| Formula | Space group | System | Functional | Remark | Result |
|---|---|---|---|---|---|
| tetragonal Cr$_{2}$Mn$_{3}$Al | #123 | (110) surface plane, 4.0 Å slab | PBEsol | doubtful | mean distance to the nearest neighbour 2.341 Å; distance between the film's outermost nuclei 2.962 Å; shortest distance between two atoms 2.275 Å |
| rhombohedral Ag$_{3}$Cu | #166 | (10$\bar{1}$0) surface plane, 8.1 Å slab | r²SCAN | - | mean distance to the nearest neighbour 2.651 Å; distance between the film's outermost nuclei 7.698 Å; shortest distance between two atoms 2.421 Å |
| tetragonal SrCaCr$_{2}$O$_{8}$ | #119 | (100) surface plane, 11.1 Å slab | HSE06 | - | mean distance to the nearest neighbour 1.760 Å; distance between the film's outermost nuclei 10.02 Å; shortest distance between two atoms 1.590 Å |
| SrMg2Pt | Cmcm | (001) surface, 4.1 Å film | r²SCAN | - | mean distance to the nearest neighbour 2.764 Å; distance between the film's outermost nuclei 2.922 Å; shortest distance between two atoms 2.661 Å |
| tetragonal Hf$_{2}$PtSi$_{2}$ | #127 | (100) surface plane, 9.5 Å slab | r²SCAN | - | mean distance to the nearest neighbour 2.539 Å; distance between the film's outermost nuclei 8.384 Å; shortest distance between two atoms 2.350 Å |
| Ti2Ag | I4/mmm | (100) surface, 4.4 Å film | r²SCAN | - | mean distance to the nearest neighbour 2.675 Å; distance between the film's outermost nuclei 3.474 Å; shortest distance between two atoms 2.473 Å |
| trigonal platinum monoboride | #164 | (10$\bar{1}$0) surface plane, 10.6 Å slab | r²SCAN | - | mean distance to the nearest neighbour 2.029 Å; distance between the film's outermost nuclei 8.607 Å; shortest distance between two atoms 1.893 Å |
| Mn5Co6Si | Immm | (001) surface, 5.9 Å film | PBEsol | - | mean distance to the nearest neighbour 2.360 Å; distance between the film's outermost nuclei 4.078 Å; shortest distance between two atoms 2.289 Å |
| hexagonal Y$_{3}$ZnGa$_{3}$Ge$_{2}$ | #189 | (10$\bar{1}$0) surface plane, 6.1 Å slab | r²SCAN | - | mean distance to the nearest neighbour 2.688 Å; distance between the film's outermost nuclei 4.755 Å; shortest distance between two atoms 2.597 Å |
| monoclinic InAl$_{3}$AsSb$_{3}$ | #8 | (010) surface plane, 4.3 Å slab | HSE06 | - | mean distance to the nearest neighbour 2.542 Å; distance between the film's outermost nuclei 3.014 Å; shortest distance between two atoms 2.395 Å |
| triclinic CuNbO$_{3}$ | #2 | (010) surface plane, 18.0 Å slab | r²SCAN | - | mean distance to the nearest neighbour 1.886 Å; distance between the film's outermost nuclei 17.37 Å; shortest distance between two atoms 1.797 Å |
| orthorhombic Ta$_{5}$Ru$_{6}$Pt | #71 | (001) surface plane, 12.7 Å slab | r²SCAN | - | mean distance to the nearest neighbour 2.624 Å; distance between the film's outermost nuclei 11.05 Å; shortest distance between two atoms 2.513 Å |
| Hf2ZrNbS8 | Pm | sheet, 2 layers | r2SCAN+D3(BJ) | - | mean distance to the nearest neighbour 2.514 Å; height between the outermost atoms 8.828 Å; mean spacing of the layers 5.871 Å |
| Mo$_{2}$GaC | - | (10$\bar{1}$0) slab, approx. thickness 8 Å, In instead of the outermost Ga | PBEsol | - | mean distance to the nearest neighbour 2.246 Å; height between the outermost atoms 7.661 Å; distance from a replaced site to the nearest atom of the rest of the film 2.967 Å |
| tetragonal PbTe$_{2}$ | #140 | (100) surface plane, 13.8 Å slab | r²SCAN | - | mean distance to the nearest neighbour 2.959 Å; distance between the film's outermost nuclei 12.43 Å; shortest distance between two atoms 2.775 Å |
| tetragonal Ti$_{5}$Ni$_{3}$ | #123 | (110) surface plane, 4.2 Å slab | r²SCAN | - | mean distance to the nearest neighbour 2.341 Å; distance between the film's outermost nuclei 2.281 Å; shortest distance between two atoms 2.331 Å |
| tetragonal In$_{2}$AlPSb$_{2}$ | #119 | (100) surface plane, 6.6 Å slab | HSE06 | - | mean distance to the nearest neighbour 2.626 Å; distance between the film's outermost nuclei 5.096 Å; shortest distance between two atoms 2.549 Å |
| CsHg$_{2}$GaSe$_{4}$ | - | (001) slab, thickness: approx. 9 Å, indexing: ordered cell, substitution: Zn for outermost Hg | PBEsol | - | mean distance to the nearest neighbour 2.530 Å; height between the outermost atoms 7.285 Å; distance from a replaced site to the nearest atom of the rest of the film 2.270 Å |
| cubic VMn$_{2}$Ga | #225 | (110) surface plane, 6.1 Å slab | r²SCAN | doubtful | mean distance to the nearest neighbour 2.584 Å; distance between the film's outermost nuclei 4.339 Å; shortest distance between two atoms 2.526 Å |
| trigonal FeCo$_{4}$Ni | #156 | (11$\bar{2}$0) surface plane, 7.4 Å slab | r²SCAN | doubtful: the cells may differ in a second way, such as a distortion that only some of them made, so their differences needn't come from the stated change | mean distance to the nearest neighbour 2.378 Å; distance between the film's outermost nuclei 6.584 Å |
| tetragonal ZrCr$_{2}$Al$_{4}$ | #139 | (101) surface plane, 7.9 Å slab | r²SCAN | - | mean distance to the nearest neighbour 2.464 Å; distance between the film's outermost nuclei 6.534 Å; shortest distance between two atoms 2.107 Å |
| rhombohedral Co$_{2}$PdNi$_{4}$ | #166 | (11$\bar{2}$0) surface plane, 3.8 Å slab | r²SCAN | - | mean distance to the nearest neighbour 2.349 Å; distance between the film's outermost nuclei 2.899 Å; shortest distance between two atoms 2.242 Å |
| VCoAs | Pnma | (001) surface, 6.8 Å film | PBEsol | - | mean distance to the nearest neighbour 2.340 Å; distance between the film's outermost nuclei 5.704 Å; shortest distance between two atoms 2.251 Å |
| orthorhombic In$_{8}$GaBi$_{2}$ | #71 | (010) surface plane, 8.0 Å slab | r²SCAN | - | mean distance to the nearest neighbour 3.010 Å; distance between the film's outermost nuclei 8.449 Å; shortest distance between two atoms 2.903 Å |